According to vdW-DF-C09, Co2Pt3Ni2 (space group Cm) has a net magnetic moment μ of 0.8 μ_B/atom. At the r²SCAN+SOC level, UPb2 (space group #65) shows a net magnetic moment μ of 0.9 μ_B/atom.